Relaxed structures from a DFT study of interstitial H at the threading screw (c-type) dislocation in ZnO (P63mc)

They can include metastable forms and reference structures, such as a clean host or a free molecule. Learned potentials proposed many of the starting structures, and made any amorphous part.

The defect in the perfect supercell (HO336Zn336), relaxed in r2SCAN:
673
Lattice="17.7938 -19.6126 0 21.0291 19.6126 0 0 0 10.4225" pbc="T T T"
Zn 17.804 -17.751 0.025
Zn 19.428 -14.935 0.009
Zn 11.314 -12.129 0
Zn 14.559 -12.119 0.013
Zn 17.812 -12.122 0.011
Zn 33.964 -0.961 0.011
Zn 37.207 -0.954 0.009
Zn 32.334 1.857 0.013
Zn 30.721 4.672 0
O 17.785 -17.74 2.005
O 16.18 -14.933 1.987
O 19.417 -14.936 1.989
O 22.648 -14.942 1.97
O 11.319 -12.133 1.98
O 14.56 -12.131 1.991
O 17.802 -12.13 1.987
O 21.033 -12.137 1.972
O 24.266 -12.141 1.965
O 9.704 -9.335 1.965
O 12.941 -9.332 1.97
O 16.179 -9.33 1.971
O 19.418 -9.331 1.968
O 22.65 -9.337 1.965
O 25.883 -9.341 1.962
O 8.086 -6.535 1.963
O 11.322 -6.533 1.964
O 14.559 -6.531 1.964
O 17.796 -6.531 1.964
O 21.033 -6.532 1.963
O 24.266 -6.537 1.962
O 27.499 -6.541 1.962
O 30.734 -6.545 1.963
O 6.469 -3.735 1.964
O 9.704 -3.733 1.962
O 12.94 -3.732 1.961
O 16.176 -3.731 1.961
O 19.413 -3.731 1.961
O 22.648 -3.733 1.961
O 25.881 -3.737 1.962
O 29.115 -3.742 1.964
O 32.35 -3.747 1.968
O 1.616 -0.933 1.977
O 4.851 -0.934 1.968
O 8.086 -0.933 1.963
O 11.322 -0.932 1.961
O 14.558 -0.931 1.96
O 17.794 -0.931 1.959
O 21.029 -0.931 1.96
O 24.264 -0.933 1.961
O 27.497 -0.937 1.964
O 30.73 -0.941 1.971
O 33.966 -0.948 1.987
O 37.202 -0.944 1.988
O 3.232 1.868 1.977
O 6.468 1.868 1.967
O 9.704 1.868 1.962
O 12.94 1.869 1.96
O 16.176 1.87 1.959
O 19.411 1.87 1.959
O 22.646 1.87 1.96
O 25.88 1.868 1.963
O 29.113 1.865 1.97
O 32.346 1.862 1.991
O 35.581 1.858 1.986
O 8.088 4.669 1.964
O 11.323 4.669 1.961
O 14.559 4.669 1.959
O 17.794 4.67 1.959
O 21.029 4.67 1.959
O 24.263 4.67 1.961
O 27.496 4.67 1.965
O 30.726 4.67 1.98
O 33.937 4.689 1.988
O 9.706 7.47 1.962
O 12.941 7.469 1.96
O 16.177 7.47 1.96
O 19.413 7.47 1.96
O 22.648 7.471 1.96
O 25.884 7.471 1.963
O 29.119 7.471 1.968
O 11.323 10.269 1.961
O 14.559 10.269 1.961
O 17.795 10.27 1.961
O 21.031 10.271 1.961
O 24.266 10.272 1.962
O 27.501 10.273 1.963
O 16.177 13.069 1.965
O 19.413 13.071 1.965
O 22.648 13.072 1.964
O 25.882 13.074 1.963
O 17.793 15.869 1.972
O 21.03 15.872 1.97
O 24.264 15.876 1.967
Zn 14.524 -15.857 2.434
Zn 17.812 -15.866 2.605
Zn 21.042 -15.879 2.602
Zn 16.185 -13.056 2.601
Zn 19.424 -13.063 2.609
Zn 22.653 -13.073 2.596
Zn 12.936 -13.044 2.596
Zn 11.32 -10.254 2.594
Zn 17.801 -10.252 2.598
Zn 21.035 -10.266 2.596
Zn 24.267 -10.272 2.592
Zn 27.5 -10.276 2.589
Zn 14.562 -10.249 2.602
Zn 9.704 -7.463 2.591
Zn 12.941 -7.457 2.592
Zn 16.178 -7.456 2.594
Zn 19.416 -7.459 2.592
Zn 22.649 -7.468 2.591
Zn 25.881 -7.474 2.59
Zn 29.115 -7.478 2.589
Zn 4.854 -4.671 2.592
Zn 8.088 -4.667 2.59
Zn 11.322 -4.662 2.589
Zn 14.559 -4.66 2.59
Zn 17.795 -4.66 2.589
Zn 21.03 -4.663 2.589
Zn 24.263 -4.67 2.589
Zn 27.495 -4.675 2.59
Zn 30.728 -4.681 2.592
Zn 3.239 -1.872 2.597
Zn 6.472 -1.868 2.592
Zn 9.706 -1.865 2.589
Zn 12.941 -1.863 2.588
Zn 16.176 -1.862 2.587
Zn 19.411 -1.863 2.587
Zn 22.644 -1.866 2.588
Zn 25.876 -1.871 2.59
Zn 29.107 -1.878 2.594
Zn 32.339 -1.887 2.598
Zn 35.584 -1.887 2.609
Zn 1.623 0.929 2.609
Zn 4.857 0.932 2.597
Zn 8.09 0.934 2.591
Zn 11.324 0.936 2.588
Zn 14.558 0.937 2.587
Zn 17.793 0.937 2.587
Zn 21.027 0.936 2.587
Zn 24.259 0.933 2.588
Zn 27.489 0.928 2.592
Zn 30.717 0.919 2.602
Zn 33.958 0.915 2.601
Zn 37.205 0.911 2.605
Zn 6.476 3.735 2.594
Zn 9.708 3.736 2.59
Zn 12.942 3.736 2.587
Zn 16.177 3.737 2.587
Zn 19.411 3.737 2.587
Zn 22.644 3.737 2.588
Zn 25.875 3.735 2.59
Zn 29.1 3.73 2.594
Zn 32.324 3.724 2.596
Zn 8.091 6.537 2.591
Zn 11.325 6.536 2.588
Zn 14.56 6.536 2.587
Zn 17.795 6.537 2.587
Zn 21.03 6.537 2.587
Zn 24.263 6.538 2.589
Zn 27.496 6.538 2.592
Zn 30.727 6.542 2.599
Zn 12.941 9.336 2.588
Zn 16.177 9.336 2.588
Zn 19.413 9.336 2.588
Zn 22.648 9.338 2.589
Zn 25.882 9.339 2.59
Zn 29.115 9.343 2.592
Zn 14.558 12.134 2.591
Zn 17.795 12.134 2.591
Zn 21.031 12.136 2.591
Zn 24.266 12.138 2.59
Zn 27.499 12.142 2.59
Zn 16.174 14.931 2.596
Zn 19.413 14.933 2.596
Zn 22.65 14.936 2.594
Zn 21.037 17.732 2.602
H 15.653 -16.508 4.259
O 14.834 -16.037 4.513
O 17.77 -15.875 4.6
O 21.03 -15.882 4.581
O 12.967 -13.079 4.584
O 19.409 -13.077 4.589
O 22.645 -13.077 4.575
O 16.186 -13.019 4.585
O 11.33 -10.267 4.574
O 14.558 -10.253 4.58
O 21.029 -10.273 4.575
O 24.263 -10.275 4.57
O 27.498 -10.277 4.567
O 17.799 -10.243 4.576
O 9.707 -7.469 4.57
O 12.941 -7.459 4.571
O 16.176 -7.457 4.572
O 19.414 -7.458 4.57
O 22.646 -7.471 4.569
O 25.879 -7.475 4.567
O 29.113 -7.478 4.567
O 4.855 -4.672 4.57
O 8.089 -4.669 4.568
O 11.322 -4.663 4.567
O 14.558 -4.66 4.567
O 17.794 -4.661 4.567
O 21.029 -4.663 4.567
O 24.261 -4.671 4.567
O 27.494 -4.675 4.568
O 30.726 -4.681 4.57
O 3.237 -1.87 4.576
O 6.471 -1.869 4.57
O 9.705 -1.865 4.567
O 12.94 -1.863 4.566
O 16.175 -1.862 4.565
O 19.41 -1.863 4.565
O 22.644 -1.865 4.566
O 25.876 -1.871 4.568
O 29.106 -1.876 4.572
O 32.33 -1.89 4.576
O 35.588 -1.867 4.589
O 1.617 0.933 4.588
O 4.853 0.932 4.576
O 8.088 0.934 4.569
O 11.323 0.936 4.566
O 14.558 0.937 4.565
O 17.793 0.938 4.564
O 21.027 0.937 4.565
O 24.26 0.934 4.566
O 27.49 0.929 4.57
O 30.718 0.924 4.58
O 33.927 0.896 4.585
O 37.192 0.951 4.6
O 6.47 3.734 4.573
O 9.705 3.736 4.568
O 12.941 3.737 4.565
O 16.177 3.738 4.564
O 19.412 3.738 4.564
O 22.647 3.737 4.566
O 25.882 3.735 4.569
O 29.116 3.727 4.574
O 32.37 3.715 4.584
O 8.087 6.536 4.569
O 11.323 6.537 4.566
O 14.56 6.538 4.565
O 17.796 6.538 4.565
O 21.032 6.538 4.565
O 24.269 6.537 4.567
O 27.509 6.534 4.571
O 30.754 6.527 4.581
O 12.941 9.337 4.566
O 16.178 9.338 4.566
O 19.414 9.339 4.566
O 22.651 9.339 4.567
O 25.887 9.337 4.568
O 29.125 9.334 4.571
O 14.559 12.138 4.569
O 17.796 12.139 4.569
O 21.032 12.14 4.569
O 24.268 12.139 4.569
O 27.503 12.138 4.569
O 16.177 14.94 4.575
O 19.414 14.942 4.574
O 22.649 14.941 4.573
O 21.034 17.743 4.581
Zn 17.816 -17.758 5.238
Zn 19.432 -14.945 5.21
Zn 22.654 -14.942 5.204
Zn 11.316 -12.114 5.206
Zn 14.566 -12.096 5.226
Zn 17.829 -12.088 5.214
Zn 21.038 -12.136 5.206
Zn 24.268 -12.141 5.199
Zn 9.703 -9.33 5.2
Zn 12.939 -9.315 5.206
Zn 16.18 -9.314 5.207
Zn 19.427 -9.317 5.204
Zn 22.651 -9.336 5.198
Zn 25.883 -9.341 5.196
Zn 30.731 -6.551 5.197
Zn 8.087 -6.535 5.196
Zn 11.32 -6.526 5.197
Zn 14.558 -6.522 5.199
Zn 17.797 -6.524 5.198
Zn 21.035 -6.527 5.197
Zn 24.265 -6.537 5.195
Zn 27.497 -6.543 5.195
Zn 32.342 -3.762 5.204
Zn 6.472 -3.736 5.197
Zn 9.704 -3.731 5.196
Zn 12.94 -3.728 5.195
Zn 16.176 -3.727 5.194
Zn 19.413 -3.728 5.194
Zn 22.647 -3.732 5.194
Zn 25.878 -3.739 5.195
Zn 29.11 -3.746 5.198
Zn 30.717 -0.951 5.207
Zn 33.943 -0.993 5.214
Zn 37.218 -0.953 5.21
Zn 1.627 -0.942 5.211
Zn 4.858 -0.937 5.202
Zn 8.089 -0.933 5.197
Zn 11.323 -0.93 5.194
Zn 14.558 -0.929 5.193
Zn 17.793 -0.929 5.193
Zn 21.027 -0.93 5.193
Zn 24.26 -0.933 5.195
Zn 27.489 -0.941 5.199
Zn 32.318 1.839 5.225
Zn 3.245 1.863 5.211
Zn 6.474 1.867 5.2
Zn 9.707 1.869 5.195
Zn 12.941 1.87 5.193
Zn 16.176 1.871 5.192
Zn 19.41 1.871 5.192
Zn 22.643 1.87 5.194
Zn 25.872 1.867 5.197
Zn 29.097 1.858 5.206
Zn 8.091 4.669 5.197
Zn 11.325 4.669 5.194
Zn 14.559 4.67 5.193
Zn 17.794 4.67 5.192
Zn 21.028 4.671 5.193
Zn 24.262 4.67 5.195
Zn 27.492 4.668 5.199
Zn 30.708 4.662 5.206
Zn 9.707 7.469 5.195
Zn 12.942 7.469 5.194
Zn 16.177 7.469 5.193
Zn 19.413 7.47 5.193
Zn 22.649 7.471 5.194
Zn 25.885 7.47 5.195
Zn 29.121 7.47 5.2
Zn 11.323 10.267 5.195
Zn 14.559 10.268 5.194
Zn 17.796 10.269 5.195
Zn 21.032 10.27 5.195
Zn 24.267 10.271 5.195
Zn 27.502 10.272 5.196
Zn 16.177 13.066 5.198
Zn 19.414 13.068 5.198
Zn 22.65 13.07 5.197
Zn 25.884 13.072 5.196
Zn 17.796 15.864 5.206
Zn 21.034 15.867 5.204
Zn 24.268 15.872 5.2
Zn 16.323 -14.771 5.342
Zn 35.513 1.654 5.341
Zn 33.793 4.772 5.291
O 17.791 -17.744 7.208
O 19.408 -14.942 7.188
O 22.645 -14.942 7.182
O 11.338 -12.151 7.181
O 14.564 -12.136 7.198
O 17.798 -12.133 7.191
O 21.03 -12.14 7.183
O 24.264 -12.141 7.177
O 9.71 -9.343 7.177
O 12.941 -9.337 7.183
O 16.179 -9.334 7.184
O 19.417 -9.333 7.181
O 22.649 -9.338 7.176
O 25.883 -9.341 7.174
O 8.089 -6.539 7.174
O 11.322 -6.535 7.175
O 14.558 -6.534 7.177
O 17.796 -6.532 7.176
O 21.032 -6.533 7.175
O 24.266 -6.537 7.173
O 27.5 -6.541 7.173
O 30.734 -6.544 7.175
O 6.47 -3.736 7.175
O 9.704 -3.734 7.173
O 12.94 -3.733 7.173
O 16.176 -3.732 7.173
O 19.413 -3.732 7.172
O 22.648 -3.733 7.172
O 25.882 -3.736 7.173
O 29.116 -3.74 7.176
O 32.351 -3.745 7.181
O 1.615 -0.934 7.189
O 4.851 -0.934 7.18
O 8.086 -0.933 7.175
O 11.322 -0.932 7.172
O 14.557 -0.932 7.171
O 17.794 -0.931 7.171
O 21.029 -0.931 7.171
O 24.265 -0.932 7.173
O 27.499 -0.935 7.176
O 30.734 -0.939 7.184
O 33.966 -0.942 7.191
O 37.203 -0.933 7.188
O 3.232 1.869 7.189
O 6.468 1.868 7.178
O 9.704 1.868 7.173
O 12.94 1.869 7.171
O 16.176 1.869 7.17
O 19.411 1.87 7.17
O 22.647 1.87 7.171
O 25.882 1.869 7.175
O 29.117 1.867 7.183
O 32.352 1.861 7.198
O 8.087 4.669 7.175
O 11.323 4.669 7.172
O 14.559 4.669 7.171
O 17.795 4.67 7.17
O 21.031 4.67 7.171
O 24.268 4.67 7.173
O 27.507 4.668 7.177
O 30.751 4.663 7.181
O 33.992 4.657 7.198
O 9.706 7.47 7.173
O 12.941 7.469 7.172
O 16.177 7.47 7.171
O 19.414 7.47 7.171
O 22.65 7.471 7.172
O 25.888 7.47 7.173
O 29.127 7.466 7.178
O 11.323 10.269 7.173
O 14.56 10.27 7.172
O 17.796 10.27 7.173
O 21.031 10.271 7.173
O 24.268 10.271 7.173
O 27.504 10.27 7.174
O 16.177 13.07 7.176
O 19.413 13.072 7.176
O 22.648 13.073 7.175
O 25.884 13.073 7.174
O 17.794 15.873 7.183
O 21.029 15.875 7.181
O 24.264 15.876 7.178
O 16.184 -14.926 7.259
O 35.577 1.852 7.258
Zn 21.037 -15.876 7.816
Zn 12.952 -13.057 7.838
Zn 19.42 -13.07 7.818
Zn 22.652 -13.073 7.809
Zn 11.324 -10.27 7.81
Zn 14.56 -10.252 7.818
Zn 17.802 -10.255 7.815
Zn 21.035 -10.268 7.808
Zn 24.267 -10.273 7.803
Zn 27.5 -10.276 7.801
Zn 9.706 -7.469 7.803
Zn 12.94 -7.461 7.806
Zn 16.178 -7.458 7.806
Zn 19.416 -7.46 7.805
Zn 22.649 -7.469 7.802
Zn 25.881 -7.473 7.801
Zn 29.115 -7.478 7.801
Zn 4.854 -4.672 7.803
Zn 8.088 -4.669 7.801
Zn 11.322 -4.664 7.801
Zn 14.558 -4.661 7.801
Zn 17.795 -4.661 7.801
Zn 21.03 -4.664 7.801
Zn 24.263 -4.67 7.8
Zn 27.496 -4.675 7.802
Zn 30.729 -4.681 7.805
Zn 3.239 -1.873 7.81
Zn 6.472 -1.869 7.804
Zn 9.705 -1.866 7.801
Zn 12.94 -1.863 7.799
Zn 16.176 -1.862 7.799
Zn 19.411 -1.863 7.799
Zn 22.645 -1.865 7.799
Zn 25.877 -1.87 7.801
Zn 29.109 -1.877 7.806
Zn 32.342 -1.886 7.815
Zn 35.588 -1.88 7.818
Zn 1.628 0.926 7.827
Zn 4.857 0.932 7.81
Zn 8.089 0.934 7.803
Zn 11.323 0.936 7.8
Zn 14.558 0.937 7.798
Zn 17.793 0.937 7.798
Zn 21.028 0.936 7.798
Zn 24.261 0.934 7.8
Zn 27.491 0.93 7.806
Zn 30.719 0.921 7.818
Zn 6.474 3.735 7.806
Zn 9.707 3.736 7.801
Zn 12.942 3.736 7.799
Zn 16.177 3.737 7.798
Zn 19.412 3.737 7.798
Zn 22.647 3.737 7.799
Zn 25.881 3.736 7.802
Zn 29.115 3.734 7.81
Zn 32.342 3.717 7.838
Zn 8.09 6.537 7.802
Zn 11.325 6.536 7.8
Zn 14.56 6.536 7.798
Zn 17.795 6.537 7.798
Zn 21.031 6.537 7.798
Zn 24.266 6.538 7.8
Zn 27.501 6.538 7.804
Zn 30.737 6.537 7.811
Zn 12.942 9.336 7.8
Zn 16.177 9.336 7.8
Zn 19.413 9.337 7.8
Zn 22.649 9.338 7.8
Zn 25.883 9.338 7.801
Zn 29.118 9.339 7.804
Zn 14.559 12.135 7.802
Zn 17.795 12.135 7.802
Zn 21.031 12.137 7.802
Zn 24.266 12.138 7.801
Zn 27.5 12.14 7.801
Zn 16.176 14.933 7.808
Zn 19.413 14.935 7.808
Zn 22.649 14.937 7.806
Zn 21.032 17.735 7.815
Zn 14.575 -15.887 7.857
Zn 17.822 -15.887 7.853
Zn 16.186 -13.03 7.862
Zn 33.936 0.901 7.862
Zn 37.227 0.913 7.853
O 14.557 -15.876 9.835
O 17.802 -15.88 9.822
O 21.03 -15.877 9.793
O 12.944 -13.069 9.806
O 16.18 -13.059 9.826
O 19.412 -13.074 9.795
O 22.647 -13.075 9.786
O 11.326 -10.271 9.787
O 14.56 -10.265 9.794
O 17.796 -10.265 9.792
O 21.03 -10.271 9.786
O 24.264 -10.274 9.781
O 27.498 -10.275 9.778
O 9.707 -7.47 9.78
O 12.941 -7.465 9.783
O 16.177 -7.464 9.783
O 19.412 -7.465 9.782
O 22.646 -7.47 9.78
O 25.88 -7.473 9.779
O 29.115 -7.475 9.779
O 4.854 -4.671 9.781
O 8.088 -4.669 9.779
O 11.323 -4.666 9.779
O 14.558 -4.664 9.779
O 17.794 -4.664 9.778
O 21.029 -4.665 9.778
O 24.262 -4.67 9.778
O 27.496 -4.673 9.779
O 30.731 -4.676 9.782
O 3.235 -1.869 9.787
O 6.47 -1.868 9.782
O 9.705 -1.866 9.779
O 12.94 -1.864 9.777
O 16.175 -1.863 9.777
O 19.411 -1.864 9.777
O 22.645 -1.866 9.777
O 25.879 -1.87 9.779
O 29.113 -1.873 9.784
O 32.348 -1.876 9.792
O 35.587 -1.872 9.795
O 1.616 0.933 9.803
O 4.852 0.934 9.788
O 8.087 0.934 9.781
O 11.323 0.936 9.777
O 14.558 0.937 9.776
O 17.793 0.937 9.776
O 21.028 0.936 9.776
O 24.262 0.934 9.778
O 27.496 0.931 9.783
O 30.73 0.929 9.794
O 33.959 0.922 9.826
O 37.212 0.927 9.822
O 6.471 3.735 9.784
O 9.706 3.736 9.779
O 12.941 3.737 9.777
O 16.177 3.737 9.776
O 19.412 3.737 9.776
O 22.647 3.737 9.777
O 25.882 3.735 9.779
O 29.118 3.733 9.787
O 32.349 3.73 9.806
O 8.088 6.537 9.78
O 11.323 6.537 9.778
O 14.559 6.537 9.777
O 17.795 6.538 9.776
O 21.031 6.538 9.777
O 24.267 6.537 9.778
O 27.504 6.536 9.782
O 30.74 6.535 9.789
O 12.941 9.337 9.778
O 16.177 9.338 9.777
O 19.414 9.338 9.777
O 22.65 9.338 9.778
O 25.886 9.338 9.779
O 29.121 9.338 9.782
O 14.559 12.138 9.78
O 17.795 12.139 9.78
O 21.031 12.139 9.78
O 24.267 12.139 9.779
O 27.502 12.14 9.78
O 16.176 14.939 9.785
O 19.413 14.94 9.786
O 22.649 14.941 9.784
O 21.03 17.742 9.793
Zn 16.195 -14.929 10.421
Zn 22.654 -14.941 10.414
Zn 21.037 -12.135 10.416
Zn 24.269 -12.14 10.41
Zn 9.703 -9.332 10.409
Zn 12.939 -9.326 10.414
Zn 16.18 -9.325 10.416
Zn 19.42 -9.327 10.413
Zn 22.651 -9.336 10.41
Zn 25.883 -9.34 10.407
Zn 8.087 -6.535 10.407
Zn 11.321 -6.53 10.408
Zn 14.559 -6.527 10.409
Zn 17.796 -6.527 10.409
Zn 21.033 -6.531 10.407
Zn 24.265 -6.537 10.406
Zn 27.498 -6.542 10.406
Zn 30.733 -6.546 10.408
Zn 32.348 -3.751 10.413
Zn 6.471 -3.736 10.408
Zn 9.705 -3.732 10.406
Zn 12.94 -3.729 10.406
Zn 16.176 -3.729 10.405
Zn 19.412 -3.73 10.405
Zn 22.647 -3.733 10.405
Zn 25.879 -3.738 10.406
Zn 29.112 -3.744 10.409
Zn 1.622 -0.941 10.421
Zn 4.856 -0.936 10.413
Zn 8.089 -0.933 10.408
Zn 11.323 -0.931 10.405
Zn 14.558 -0.93 10.404
Zn 17.793 -0.929 10.404
Zn 21.028 -0.931 10.404
Zn 24.261 -0.934 10.405
Zn 27.493 -0.939 10.409
Zn 30.726 -0.946 10.416
Zn 35.585 1.843 10.421
Zn 3.242 1.867 10.421
Zn 6.474 1.868 10.411
Zn 9.707 1.869 10.407
Zn 12.941 1.87 10.404
Zn 16.176 1.87 10.403
Zn 19.41 1.87 10.403
Zn 22.644 1.869 10.404
Zn 25.876 1.867 10.408
Zn 29.106 1.863 10.414
Zn 8.091 4.67 10.408
Zn 11.325 4.669 10.405
Zn 14.559 4.67 10.404
Zn 17.794 4.67 10.403
Zn 21.029 4.67 10.404
Zn 24.262 4.67 10.405
Zn 27.493 4.67 10.409
Zn 33.95 4.681 10.415
Zn 9.707 7.47 10.406
Zn 12.942 7.469 10.405
Zn 16.177 7.469 10.404
Zn 19.413 7.47 10.404
Zn 22.648 7.471 10.405
Zn 25.882 7.472 10.407
Zn 29.114 7.474 10.411
Zn 11.323 10.269 10.406
Zn 14.559 10.268 10.406
Zn 17.795 10.269 10.406
Zn 21.031 10.27 10.406
Zn 24.266 10.271 10.406
Zn 27.5 10.274 10.407
Zn 16.176 13.066 10.409
Zn 19.413 13.068 10.409
Zn 22.649 13.07 10.408
Zn 25.883 13.073 10.407
Zn 17.794 15.864 10.416
Zn 21.032 15.867 10.414
Zn 24.267 15.873 10.411
